- free-standing ZrO$_2$ slab (parent phase: polar orthorhombic Pca21, orientation: (100), cation layers: 6), Sr-doped in the second cation plane, 1 Zr replaced and 1 O removed per 1×2 cell of 51 Å², no adsorbates, polar axis c: PBEsol on r²SCAN+rVV10 geometries (remark: the same calculation in r2SCAN+rVV10 missed its lab check; includes a move of the O vacancy to the surface; the doped film is only metastable with the dopants in the middle) segregation energy from the film's middle (negative if favorable) -0.716 eV per Sr
- slab model of the monoclinic Hf$_{0.5}$Zr$_{0.5}$O$_2$ ($\bar{1}$11) surface (P21/c, free-standing, 6 cation layers), Hf and Zr in alternate planes, bare, doped with 1 Sr for Hf and 1 O vacancy per 44 Å² cell, dopants in the outermost cation layer: LDA on r²SCAN+rVV10 geometries (remark: the same calculation in r2SCAN+rVV10 missed its lab check) segregation energy from the film's middle (negative if favorable) -2.542 eV per Sr